DFT results

[r2SCAN] C15 ZrCo2(100) surface, top layer a half layer of Zr, then 2 Co: surface relaxation Δz of the outer Zr atoms (relative to the slab center, outward positive) = -0.31 Å
[r2SCAN] 3C-Ag(100) surface, top layer Ag, then Ag: surface relaxation Δz of the outer Ag atoms (relative to the slab center, outward positive) = -0.04 Å
[r2SCAN+rVV10] Hg4Te3Se (Pmn21), (110) surface, ending in HgTe over HgTe and HgTe: surface relaxation Δz of the outer Hg atoms (relative to the slab center, outward positive) = -0.69 Å, surface relaxation Δz of the outer Te atoms (relative to the slab center, outward positive) = 0.17 Å
[r2SCAN] Ce1 Ru2 Si2(101) surface (No. 139), top layer a half layer of Ce, then Ru: surface relaxation Δz of the outer Ce atoms (relative to the slab center, outward positive) = -0.28 Å
[r2SCAN+U] Ba4 Fe1 O8 Ru1(010) surface (No. 65), top layer Ba2O2, then FeRuO4: surface relaxation Δz of the outer Ba atoms (relative to the slab center, outward positive) = -0.01 Å, surface relaxation Δz of the outer O atoms (relative to the slab center, outward positive) = -0.03 Å
[r2SCAN+rVV10] Ba2 Ca1 Se4 Sr1(111) surface (No. 10), top layer Ba2 Ca1 Se4 Sr1, then Ba2 Ca1 Se4 Sr1: surface relaxation Δz of the outer Ca atoms (relative to the slab center, outward positive) = -0.23 Å, surface relaxation Δz of the outer Ba atoms (relative to the slab center, outward positive) = 0.04 Å, surface relaxation Δz of the outer Sr atoms (relative to the slab center, outward positive) = -0.09 Å
[r2SCAN] La2ZnO4 (C2/m), (010) surface, ending in La2ZnO4 over La2ZnO4: surface relaxation Δz of the outer Zn atoms (relative to the slab center, outward positive) = -0.16 Å, surface relaxation Δz of the outer La atoms (relative to the slab center, outward positive) = -0.12 Å
[r2SCAN] Cu1 Ni1 Sb2(10-11) surface (No. 164), top layer a half layer of Ni, then Sb: surface relaxation Δz of the outer Ni atoms (relative to the slab center, outward positive) = -0.52 Å